DFT results

At the HISS level, N3≡Ga• + NH2 near the polar-face SiO2/Al0.25Ga0.75N interface (cation-polar (0001) Al0.25Ga0.75N/SiO2 interface #1, site 0.6 Å into Al0.25Ga0.75N) (remark: one site in one model; shallow levels aren't counted; a lower structure may be missing; the passivant also bonds to other atoms; its depth differs with its charge) shows a lowest-energy charge state with the Fermi level at the Al0.25Ga0.75N valence band edge of 2 e and a lowest-energy charge state with the Fermi level at the Al0.25Ga0.75N CBM of 0.00 e.
According to TASK, a nitrogen dangling bond with two Si neighbours and one Ga neighbour plus an added F atom, near the interface of Si3N4 grown on the polar faces of Al0.25Ga0.75N (within amorphous Si3N4, 1.3 Å from interface 1 (Al0.25Ga0.75N (0001), metal face, against Si3N4)) (remark: one site in one model; shallow levels aren't counted; a lower structure may be missing; the passivant doesn't stay bonded at the defect; the defect moves or rebonds away from this site) has a lowest-energy charge state with the Fermi level at the Al0.25Ga0.75N valence band edge of -1 e and a lowest-energy charge state with the Fermi level at the Al0.25Ga0.75N CBM of -2 e.